DFT (PBE) gives TaSi3C2Ge2 in #156 a density of states within about 0.2 eV of the Fermi level of 0.367 states/eV per atom.